DFT results

Q: What does PBE+D3 give for CGeSi2 in R3m, no. 160?
A: The V/N is 16.0 Å^3/atom.

Task: estimate the MACE-MPA-0 (machine-learned potential) result for AlC2CdNb4 in P-6m2, no. 187.
Answer: lowest Γ-point phonon frequency excluding acoustic modes (imaginary reported as negative) 60.54 1/cm

Task: estimate the LDA+U result for AuKO8Re2 in I-4, no. 82.
Answer: m_e* 0.64 m_0

Q: What does PBE+U give for O7RbSbV2 in P2/c, no. 13?
A: The magnetic moment per atom is 0.18 μB/atom.

Q: What does DFT (LDA) give for Hg3S2Se in P3m1, no. 156 (at 4 GPa)?
A: The lowest Γ-point phonon frequency excluding acoustic modes (imaginary reported as negative) is 11.68 1/cm.

Task: estimate the EAM (force field) result for TaZr in Cmmm, no. 65.
Answer: V/N 20.3 Å^3/atom

Q: What does r2SCAN+D3(BJ) give for B5GaN6 in P-62m, no. 189?
A: The lattice parameter a is 4.532 Å, the cell length c is 6.451 Å, the crystallographic density D_x is 3.007 g/cm³, the mean nearest-neighbour distance is 1.487 Å, the shortest bond length from Ga to its first coordination sphere is 1.757 Å and the longest Ga–neighbour distance in the first coordination sphere is 1.757 Å.

Q: What does DFT-PBEsol give for C3NTi4 in R-3m, no. 166 (+1.5% biaxial strain in the (0001) plane, other dimensions held)?
A: The DOS within ~0.2 eV of E_F is 0.201 states/eV per atom, the E_strained − E_unstrained is 9.179 meV atom⁻¹ and the mean in-plane stress σ_∥ (positive = tensile) is 9.680 GPa.